Relaxed structures from a DFT study of H2O adsorbed on Mo(110) precovered with 2.9 (CH3)3CN per nm²

They can include metastable forms and reference structures, such as a clean host or a free molecule. Learned potentials proposed many of the starting structures, and made any amorphous part.

A slab (C20H47Mo100N5O), relaxed in rev-vdW-DF2 with the first 50 atoms held:
173
Lattice="13.6343 0 0 -4.5448 12.8545 0 0 0 25" pbc="T T F"
Mo 0 0 6
Mo 2.727 0 6
Mo 5.454 0 6
Mo 8.181 0 6
Mo 10.907 0 6
Mo -0.909 2.571 6
Mo 1.818 2.571 6
Mo 4.545 2.571 6
Mo 7.272 2.571 6
Mo 9.998 2.571 6
Mo -1.818 5.142 6
Mo 0.909 5.142 6
Mo 3.636 5.142 6
Mo 6.363 5.142 6
Mo 9.089 5.142 6
Mo -2.727 7.713 6
Mo 0 7.713 6
Mo 2.727 7.713 6
Mo 5.454 7.713 6
Mo 8.181 7.713 6
Mo -3.636 10.284 6
Mo -0.909 10.284 6
Mo 1.818 10.284 6
Mo 4.545 10.284 6
Mo 7.272 10.284 6
Mo 0.909 1.286 8.226
Mo 3.636 1.286 8.226
Mo 6.363 1.286 8.226
Mo 9.089 1.286 8.226
Mo 11.816 1.286 8.226
Mo 0 3.856 8.226
Mo 2.727 3.856 8.226
Mo 5.454 3.856 8.226
Mo 8.181 3.856 8.226
Mo 10.907 3.856 8.226
Mo -0.909 6.427 8.226
Mo 1.818 6.427 8.226
Mo 4.545 6.427 8.226
Mo 7.272 6.427 8.226
Mo 9.999 6.427 8.226
Mo -1.818 8.998 8.226
Mo 0.909 8.998 8.226
Mo 3.636 8.998 8.226
Mo 6.363 8.998 8.226
Mo 9.089 8.998 8.226
Mo -2.727 11.569 8.226
Mo 0 11.569 8.226
Mo 2.727 11.569 8.226
Mo 5.454 11.569 8.226
Mo 8.181 11.569 8.226
Mo 4.547 2.557 10.449
Mo 7.28 2.588 10.448
Mo 0.92 5.13 10.395
Mo 8.179 7.709 10.395
Mo -0.918 10.274 10.443
Mo 4.567 10.299 10.42
Mo 6.363 12.837 10.43
Mo -1.795 12.853 10.444
Mo 0.004 0.001 10.487
Mo 5.449 0.004 10.474
Mo 8.187 0.005 10.463
Mo 1.815 2.574 10.458
Mo 10.011 2.567 10.458
Mo 12.715 2.56 10.469
Mo -1.806 5.134 10.463
Mo 3.634 5.127 10.476
Mo 6.359 5.134 10.48
Mo 9.084 5.15 10.461
Mo 0.006 7.705 10.462
Mo 2.734 7.719 10.467
Mo 5.459 7.721 10.477
Mo 10.897 7.709 10.457
Mo -3.638 10.289 10.468
Mo 1.817 10.276 10.475
Mo 7.271 10.285 10.468
Mo 9.075 1.29 12.55
Mo 2.797 11.495 12.548
Mo 0.986 1.242 12.582
Mo 3.615 1.302 12.631
Mo 8.211 3.809 12.643
Mo 0.032 3.89 12.632
Mo 2.752 3.867 12.591
Mo 10.888 3.883 12.647
Mo -0.898 6.417 12.569
Mo 1.796 6.393 12.64
Mo 4.539 6.428 12.606
Mo 7.317 6.442 12.648
Mo 10.009 6.443 12.581
Mo -1.741 8.964 12.588
Mo 6.337 8.973 12.57
Mo 9.074 8.965 12.616
Mo 6.359 1.257 12.661
Mo 11.845 1.301 12.66
Mo 5.477 3.875 12.67
Mo 0.891 9.014 12.655
Mo 3.621 8.982 12.665
Mo -2.744 11.521 12.666
Mo -0.019 11.554 12.67
Mo 5.495 11.558 12.669
Mo 8.142 11.608 12.652
N 4.971 0.315 13.945
N 12.3 2.948 13.926
N 9.469 10.559 13.934
N 6.891 4.837 13.952
N 2.259 7.994 13.955
O 5.269 11.688 15.022
H 4.821 12.562 15.08
H 0.508 1.549 15.249
H 4.56 11.021 15.152
C 4.942 0.26 15.439
C 12.454 2.917 15.412
C 6.968 4.927 15.446
C 2.276 7.925 15.447
H 10.274 8.34 15.43
H 7.815 8.981 15.374
H -2.105 9.601 15.355
C 9.488 10.38 15.42
H 4.044 2.258 15.545
H 0.977 3.259 15.452
H 9.124 4.681 15.517
H 2.417 5.747 15.533
H 3.982 6.599 15.469
H 7.977 6.849 15.455
H -0.96 11.414 15.494
H 2.884 0.925 15.61
H 11.638 0.904 15.61
H 6.735 1.515 15.577
H 8.223 3.145 15.571
H -0.699 5.031 15.581
H 6.203 6.978 15.551
H 0.281 7.074 15.607
H 0.302 8.848 15.64
H 0.761 10.976 15.564
H 10.422 2.205 15.739
H 4.809 4.705 15.668
H 11.199 4.682 15.717
H 4.124 9.037 15.702
H 2.648 10.063 15.655
H 7.344 10.665 15.708
H -2.909 12.15 15.711
H 2.488 12.629 15.728
C 0.25 2.492 15.766
C -3.082 9.34 15.801
C 3.881 1.248 15.944
H 5.734 3.205 15.851
C 8.226 4.19 15.921
C 7.072 6.389 15.886
C 2.964 6.635 15.893
C 8.111 9.901 15.901
C 0.016 11.708 15.908
H 8.978 12.434 15.867
C 6.333 0.582 15.999
C 11.451 1.917 16.006
C -1.434 4.317 15.987
C 0.837 7.948 15.98
C 3.068 9.111 16.019
C 5.736 4.276 16.071
C -3.848 11.723 16.088
H 0.359 2.324 16.851
H -2.957 9.287 16.895
H 3.88 1.294 17.046
H 8.286 4.193 17.022
H 7.141 6.458 16.985
H 3.045 6.586 16.991
H 8.136 9.693 16.984
H -0.042 11.664 17.008
H 6.306 0.668 17.097
H 11.538 1.884 17.104
H -1.345 4.303 17.085
H 0.833 7.929 17.082
H 3.036 9.11 17.121
H 5.739 4.402 17.167
H -3.771 11.608 17.181

A slab (C20H47Mo100N5O), relaxed in rev-vdW-DF2 with the first 50 atoms held:
173
Lattice="13.6343 0 0 -4.5448 12.8545 0 0 0 25" pbc="T T F"
Mo 0 0 6
Mo 2.727 0 6
Mo 5.454 0 6
Mo 8.181 0 6
Mo 10.907 0 6
Mo -0.909 2.571 6
Mo 1.818 2.571 6
Mo 4.545 2.571 6
Mo 7.272 2.571 6
Mo 9.998 2.571 6
Mo -1.818 5.142 6
Mo 0.909 5.142 6
Mo 3.636 5.142 6
Mo 6.363 5.142 6
Mo 9.089 5.142 6
Mo -2.727 7.713 6
Mo 0 7.713 6
Mo 2.727 7.713 6
Mo 5.454 7.713 6
Mo 8.181 7.713 6
Mo -3.636 10.284 6
Mo -0.909 10.284 6
Mo 1.818 10.284 6
Mo 4.545 10.284 6
Mo 7.272 10.284 6
Mo 0.909 1.286 8.226
Mo 3.636 1.286 8.226
Mo 6.363 1.286 8.226
Mo 9.089 1.286 8.226
Mo 11.816 1.286 8.226
Mo 0 3.856 8.226
Mo 2.727 3.856 8.226
Mo 5.454 3.856 8.226
Mo 8.181 3.856 8.226
Mo 10.907 3.856 8.226
Mo -0.909 6.427 8.226
Mo 1.818 6.427 8.226
Mo 4.545 6.427 8.226
Mo 7.272 6.427 8.226
Mo 9.999 6.427 8.226
Mo -1.818 8.998 8.226
Mo 0.909 8.998 8.226
Mo 3.636 8.998 8.226
Mo 6.363 8.998 8.226
Mo 9.089 8.998 8.226
Mo -2.727 11.569 8.226
Mo 0 11.569 8.226
Mo 2.727 11.569 8.226
Mo 5.454 11.569 8.226
Mo 8.181 11.569 8.226
Mo 4.55 2.541 10.437
Mo 7.286 2.588 10.442
Mo 0.928 5.131 10.401
Mo 8.195 7.714 10.384
Mo -0.918 10.276 10.439
Mo 4.565 10.288 10.427
Mo 6.361 12.837 10.429
Mo -1.797 12.851 10.444
Mo 0.003 0.001 10.485
Mo 5.453 0.001 10.474
Mo 8.187 0 10.464
Mo 1.816 2.575 10.461
Mo 10.004 2.571 10.462
Mo 12.713 2.562 10.471
Mo -1.802 5.135 10.463
Mo 3.641 5.131 10.486
Mo 6.35 5.137 10.466
Mo 9.088 5.153 10.456
Mo 0.008 7.703 10.461
Mo 2.739 7.711 10.483
Mo 5.458 7.713 10.488
Mo 10.901 7.709 10.457
Mo -3.636 10.293 10.466
Mo 1.82 10.272 10.476
Mo 7.269 10.284 10.469
Mo 2.8 11.492 12.541
Mo 0.986 1.242 12.582
Mo 3.614 1.289 12.622
Mo 9.076 1.289 12.552
Mo 5.485 3.818 12.635
Mo 8.232 3.806 12.619
Mo 0.022 3.887 12.646
Mo 2.739 3.865 12.583
Mo 10.879 3.878 12.644
Mo -0.898 6.41 12.558
Mo 10.002 6.443 12.595
Mo 7.347 6.459 12.612
Mo -1.736 8.97 12.588
Mo 0.876 9.019 12.645
Mo 6.338 8.978 12.566
Mo 9.087 8.967 12.615
Mo 8.143 11.608 12.648
Mo 6.357 1.274 12.68
Mo 11.844 1.3 12.657
Mo 1.827 6.393 12.651
Mo 4.63 6.37 12.71
Mo 3.623 8.933 12.687
Mo -2.737 11.528 12.663
Mo -0.009 11.561 12.676
Mo 5.488 11.552 12.67
N 12.27 2.951 13.931
N 6.149 5.357 13.935
N 9.473 10.566 13.928
N 4.981 0.326 13.955
N 2.185 8.018 13.967
O 5.23 11.667 15.02
H 7.89 3.667 15.099
H 4.595 10.923 15.121
H 4.682 12.484 15.055
H 8.607 5.308 15.287
C 4.949 0.314 15.45
H 0.54 1.737 15.385
C 12.346 2.926 15.422
C 6.423 5.264 15.409
H 7.73 9.155 15.405
H -2.147 9.522 15.359
C 9.499 10.42 15.417
H 11.718 0.836 15.549
H 3.926 2.251 15.501
H 0.818 3.489 15.536
H 3.629 6.437 15.544
H 0.038 7.293 15.541
C 2.108 7.961 15.457
H 10.159 8.336 15.452
H 0.215 9.059 15.516
H -0.813 11.361 15.526
H 2.85 0.855 15.598
H 6.65 1.698 15.566
C 7.807 4.638 15.638
H -1.098 5.09 15.611
H 1.974 5.79 15.572
H 7.254 7.249 15.597
H 10.384 2.015 15.669
H 5.518 3.338 15.688
H 10.857 4.503 15.661
H 2.666 10.052 15.683
H 7.388 10.87 15.729
H 0.936 11.079 15.652
H -2.751 12.075 15.663
H 4.358 4.663 15.841
H 5.497 7.205 15.836
H 4.039 8.906 15.785
C -3.137 9.322 15.81
H 9.169 12.526 15.799
H 2.523 12.841 15.77
C 3.823 1.244 15.926
C 0.16 2.662 15.853
C 2.619 6.606 15.94
C 0.651 8.13 15.911
C 8.099 10.054 15.922
C 6.31 0.75 16.009
C 11.429 1.818 15.961
C 11.888 4.28 15.98
C 6.431 6.662 16.031
C -3.727 11.751 16.048
C 0.123 11.752 15.954
C 5.385 4.356 16.068
C 2.983 9.068 16.063
H 7.971 4.421 16.707
H 0.233 2.551 16.947
H -3.012 9.278 16.904
H 3.816 1.32 17.026
H 2.658 6.561 17.041
H 0.592 8.153 17.012
H 8.122 9.854 17.006
H 6.265 0.865 17.105
H 11.487 1.764 17.06
H 11.92 4.271 17.082
H 6.583 6.599 17.121
H -3.661 11.663 17.145
H 0.04 11.734 17.054
H 5.519 4.337 17.162
H 2.909 9.075 17.162

A slab (C20H47Mo100N5O), relaxed in rev-vdW-DF2 with the first 50 atoms held:
173
Lattice="13.6343 0 0 -4.5448 12.8545 0 0 0 25" pbc="T T F"
Mo 0 0 6
Mo 2.727 0 6
Mo 5.454 0 6
Mo 8.181 0 6
Mo 10.907 0 6
Mo -0.909 2.571 6
Mo 1.818 2.571 6
Mo 4.545 2.571 6
Mo 7.272 2.571 6
Mo 9.998 2.571 6
Mo -1.818 5.142 6
Mo 0.909 5.142 6
Mo 3.636 5.142 6
Mo 6.363 5.142 6
Mo 9.089 5.142 6
Mo -2.727 7.713 6
Mo 0 7.713 6
Mo 2.727 7.713 6
Mo 5.454 7.713 6
Mo 8.181 7.713 6
Mo -3.636 10.284 6
Mo -0.909 10.284 6
Mo 1.818 10.284 6
Mo 4.545 10.284 6
Mo 7.272 10.284 6
Mo 0.909 1.286 8.226
Mo 3.636 1.286 8.226
Mo 6.363 1.286 8.226
Mo 9.089 1.286 8.226
Mo 11.816 1.286 8.226
Mo 0 3.856 8.226
Mo 2.727 3.856 8.226
Mo 5.454 3.856 8.226
Mo 8.181 3.856 8.226
Mo 10.907 3.856 8.226
Mo -0.909 6.427 8.226
Mo 1.818 6.427 8.226
Mo 4.545 6.427 8.226
Mo 7.272 6.427 8.226
Mo 9.999 6.427 8.226
Mo -1.818 8.998 8.226
Mo 0.909 8.998 8.226
Mo 3.636 8.998 8.226
Mo 6.363 8.998 8.226
Mo 9.089 8.998 8.226
Mo -2.727 11.569 8.226
Mo 0 11.569 8.226
Mo 2.727 11.569 8.226
Mo 5.454 11.569 8.226
Mo 8.181 11.569 8.226
Mo 1.82 2.585 10.395
Mo 10.018 2.578 10.432
Mo 6.333 5.131 10.441
Mo 11.792 5.13 10.43
Mo 5.457 7.712 10.446
Mo -3.636 10.309 10.435
Mo 1.825 10.288 10.381
Mo 7.276 10.259 10.439
Mo 2.723 0.02 10.46
Mo 8.193 0.014 10.466
Mo 10.911 0 10.488
Mo 13.626 0.004 10.465
Mo -0.91 2.573 10.471
Mo 4.534 2.571 10.465
Mo 7.279 2.56 10.457
Mo 0.903 5.143 10.484
Mo 9.087 5.138 10.468
Mo 3.636 5.152 10.488
Mo -2.729 7.715 10.487
Mo -0.003 7.696 10.465
Mo 2.729 7.713 10.485
Mo 8.181 7.705 10.465
Mo -0.905 10.287 10.46
Mo 4.544 10.279 10.463
Mo 0.92 12.851 10.463
Mo 8.177 3.852 12.543
Mo 0.928 1.322 12.621
Mo 3.618 1.277 12.574
Mo 5.508 3.834 12.634
Mo 10.902 3.846 12.649
Mo 0.018 3.875 12.554
Mo 7.273 6.429 12.627
Mo -1.857 9.048 12.601
Mo 3.63 8.979 12.58
Mo 6.301 9.022 12.603
Mo 9.085 9.017 12.648
Mo 0.95 9.058 12.616
Mo -2.69 11.526 12.593
Mo 2.689 11.544 12.626
Mo 5.512 11.517 12.589
Mo 0.01 11.569 12.571
Mo 6.342 1.297 12.655
Mo 9.097 1.25 12.66
Mo 11.783 1.284 12.658
Mo 2.716 3.848 12.65
Mo 4.522 6.397 12.69
Mo 10.036 6.428 12.666
Mo -0.948 6.456 12.664
Mo 1.749 6.477 12.694
Mo 8.193 11.561 12.666
N 7.718 0.255 13.932
N 13.26 0.323 13.933
N 8.603 7.431 13.944
N 0.316 7.567 13.949
N 4.133 4.721 13.957
O 10.909 3.858 15.006
H 11.232 4.785 15.096
H -1.599 9.045 15.098
H 9.943 3.895 15.169
H 6.208 7.831 15.151
H 7.136 9.357 15.168
H 5.07 11.734 15.235
H -3.221 11.563 15.254
C 7.82 0.113 15.415
C 13.452 0.282 15.418
H 2.006 0.357 15.39
C 4.075 4.61 15.448
C 8.371 7.592 15.413
C 0.166 7.788 15.423
H -0.09 9.956 15.367
H 3.564 10.802 15.441
H 0.442 2.367 15.501
H 4.556 2.493 15.502
H 2.306 3.356 15.494
H 1.948 5.093 15.498
H 7.669 5.521 15.537
H 9.532 1.449 15.594
H 5.985 3.558 15.552
H -1.579 6.529 15.643
H 4.122 6.785 15.649
C 7.054 8.353 15.625
H 2.075 8.811 15.601
H 9.593 9.391 15.56
H 7.85 11.245 15.638
H 1.381 11.916 15.616
H 7.947 2.263 15.739
C -0.652 9.061 15.674
C -3.346 12.55 15.744
H 5.787 0.827 15.761
H 12.345 2.119 15.818
H -0.039 5.646 15.835
C 4.094 11.715 15.757
H 6.829 12.692 15.845
C 4.948 3.438 15.908
C 2.636 4.331 15.889
H 5.681 5.976 15.907
H 10.457 7.88 15.935
C 8.511 1.353 16.001
C -0.287 1.701 15.989
H 2.152 7.073 15.964
C 9.502 8.406 16.047
C 1.871 12.817 16.016
H 9.337 5.778 16.11
C 4.604 5.896 16.084
C 8.325 6.213 16.089
C -0.557 6.59 16.058
C 1.539 7.973 16.075
C 7.82 12.265 16.051
H 6.823 8.487 16.695
H -0.919 9.157 16.74
H 4.291 11.654 16.84
H -3.229 12.4 16.83
H 4.958 3.374 17.009
H 2.558 4.307 16.988
H 8.579 1.281 17.099
H -0.087 1.693 17.073
H 7.973 6.296 17.129
H 9.31 8.561 17.121
H 7.957 12.205 17.143
H 1.93 12.734 17.113
H 4.431 5.897 17.172
H -0.631 6.708 17.15
H 1.427 8.186 17.151

A slab (C20H47Mo100N5O), relaxed in rev-vdW-DF2 with the first 50 atoms held:
173
Lattice="13.6343 0 0 -4.5448 12.8545 0 0 0 25" pbc="T T F"
Mo 0 0 6
Mo 2.727 0 6
Mo 5.454 0 6
Mo 8.181 0 6
Mo 10.907 0 6
Mo -0.909 2.571 6
Mo 1.818 2.571 6
Mo 4.545 2.571 6
Mo 7.272 2.571 6
Mo 9.998 2.571 6
Mo -1.818 5.142 6
Mo 0.909 5.142 6
Mo 3.636 5.142 6
Mo 6.363 5.142 6
Mo 9.089 5.142 6
Mo -2.727 7.713 6
Mo 0 7.713 6
Mo 2.727 7.713 6
Mo 5.454 7.713 6
Mo 8.181 7.713 6
Mo -3.636 10.284 6
Mo -0.909 10.284 6
Mo 1.818 10.284 6
Mo 4.545 10.284 6
Mo 7.272 10.284 6
Mo 0.909 1.286 8.226
Mo 3.636 1.286 8.226
Mo 6.363 1.286 8.226
Mo 9.089 1.286 8.226
Mo 11.816 1.286 8.226
Mo 0 3.856 8.226
Mo 2.727 3.856 8.226
Mo 5.454 3.856 8.226
Mo 8.181 3.856 8.226
Mo 10.907 3.856 8.226
Mo -0.909 6.427 8.226
Mo 1.818 6.427 8.226
Mo 4.545 6.427 8.226
Mo 7.272 6.427 8.226
Mo 9.999 6.427 8.226
Mo -1.818 8.998 8.226
Mo 0.909 8.998 8.226
Mo 3.636 8.998 8.226
Mo 6.363 8.998 8.226
Mo 9.089 8.998 8.226
Mo -2.727 11.569 8.226
Mo 0 11.569 8.226
Mo 2.727 11.569 8.226
Mo 5.454 11.569 8.226
Mo 8.181 11.569 8.226
Mo 1.819 2.585 10.394
Mo 10.018 2.578 10.432
Mo 6.333 5.131 10.441
Mo 11.792 5.13 10.43
Mo 5.458 7.712 10.447
Mo -3.636 10.309 10.436
Mo 1.825 10.288 10.38
Mo 7.276 10.259 10.44
Mo 2.723 0.02 10.459
Mo 8.193 0.015 10.466
Mo 10.911 0 10.489
Mo 13.626 0.004 10.465
Mo -0.91 2.574 10.471
Mo 4.534 2.571 10.465
Mo 7.278 2.561 10.457
Mo 0.902 5.144 10.483
Mo 9.087 5.138 10.468
Mo 3.636 5.152 10.488
Mo -2.729 7.715 10.487
Mo -0.004 7.696 10.464
Mo 2.729 7.714 10.485
Mo 8.181 7.705 10.465
Mo -0.904 10.287 10.46
Mo 4.544 10.279 10.463
Mo 0.92 12.851 10.463
Mo 8.175 3.852 12.543
Mo 0.927 1.322 12.621
Mo 3.618 1.277 12.573
Mo 2.713 3.847 12.647
Mo 5.505 3.835 12.636
Mo 10.902 3.846 12.649
Mo 0.017 3.876 12.554
Mo 7.272 6.428 12.628
Mo -1.855 9.048 12.602
Mo 3.63 8.979 12.58
Mo 6.301 9.022 12.604
Mo 9.085 9.017 12.648
Mo 0.951 9.059 12.615
Mo -2.69 11.527 12.591
Mo 2.69 11.545 12.627
Mo 5.513 11.518 12.589
Mo 0.01 11.57 12.571
Mo 6.342 1.298 12.655
Mo 9.097 1.251 12.66
Mo 11.783 1.284 12.658
Mo 4.52 6.397 12.69
Mo 10.035 6.429 12.666
Mo -0.948 6.456 12.664
Mo 1.747 6.479 12.695
Mo 8.194 11.562 12.668
N 7.717 0.258 13.931
N 13.262 0.325 13.934
N 8.6 7.432 13.944
N 0.31 7.574 13.95
N 4.125 4.72 13.956
O 10.902 3.873 15.006
H 11.253 4.789 15.09
H -1.612 9.049 15.092
H 9.936 3.945 15.165
H 6.201 7.812 15.158
H 7.113 9.348 15.152
H 5.059 11.728 15.242
H -3.15 11.636 15.263
C 7.82 0.123 15.415
C 13.45 0.283 15.419
H 1.999 0.46 15.394
C 4.049 4.61 15.446
C 8.366 7.596 15.412
C 0.16 7.803 15.423
H -0.107 9.97 15.355
H 3.546 10.81 15.45
H 0.34 2.396 15.523
H 4.48 2.482 15.504
H 2.245 3.4 15.476
H 1.936 5.147 15.47
H 7.675 5.521 15.542
H 9.545 1.446 15.581
H 5.933 3.514 15.573
C 7.044 8.348 15.621
H 2.061 8.843 15.592
H 9.586 9.398 15.552
H 7.948 11.194 15.623
H 1.371 11.946 15.625
H 7.967 2.274 15.729
H -1.581 6.543 15.657
H 4.133 6.783 15.654
C -0.664 9.074 15.667
C -3.323 12.618 15.749
H 5.796 0.86 15.758
H 12.254 2.063 15.816
H -0.038 5.663 15.848
C 4.082 11.72 15.763
H 6.851 12.584 15.836
C 4.889 3.418 15.916
C 2.599 4.367 15.872
H 5.678 5.946 15.915
H 10.45 7.891 15.941
C 8.524 1.36 15.993
C -0.362 1.692 15.997
H 2.156 7.109 15.967
C 9.493 8.416 16.045
C 7.862 12.209 16.043
C 1.871 12.845 16.018
H 9.34 5.79 16.121
C 4.598 5.884 16.088
C 8.326 6.219 16.093
C -0.558 6.607 16.066
C 1.534 8.004 16.073
H 6.816 8.494 16.69
H -0.932 9.174 16.732
H 4.277 11.661 16.847
H -3.202 12.479 16.836
H 4.884 3.353 17.017
H 2.507 4.35 16.971
H 8.596 1.292 17.09
H -0.177 1.687 17.084
H 7.97 6.303 17.132
H 1.42 8.223 17.147
H 9.296 8.579 17.117
H 7.999 12.147 17.135
H 1.929 12.769 17.116
H 4.423 5.885 17.176
H -0.627 6.731 17.159
